Simulation summary

We ran HSE06 hybrid DFT on In6AlP4As3 (space group R3m) and found that its theoretical band gap is 1.11 eV.
We ran r2SCAN meta-GGA on La2Rh2Ag (space group P2/m) (-2.4% equibiaxial strain in (001)) (remark: without LO-TO splitting) and found that its highest optical phonon frequency at Γ is 153 cm-1.
When ZnSiN2 (space group R3m) (-0.5% equibiaxial strain in (10-10)) is calculated with HSE06+D3(BJ), the theoretical band gap is 2.10 eV.
We ran DFT-LDA on VSnS2Se2 (space group P-3m1) and found that its density of states within about 0.2 eV of the Fermi energy is 0.355 states/eV per atom, its spin polarization near the Fermi level is 62.89 % and its largest single-site spin moment (m_max) is 1.089 Bohr magnetons.
When CuSiSbS (space group R3m) is calculated with PET-OMAD-S (machine-learned potential), the B_0 is 66 GPa.
When Ca2Mg2Au4AlGa (space group C222) is calculated with PET-OMat-S (machine-learned potential) (remark: without LO-TO splitting), the highest optical phonon frequency at Γ is 297 cm-1.
When Ti6FeRuRh4 (space group I4/mmm) is calculated with OFR2 (remark: doubtful: it includes the strain energy of another functional's geometry), the ΔH_mix relative to Ti3FeRh2 (P4/mmm) and Ti3RuRh2 (P4/mmm) is 5.466 meV/atom.
We ran r2SCAN meta-GGA on BeHgS2 (space group Cm) and found that its directionally averaged hole effective mass (harmonic mean) is 0.439 m₀.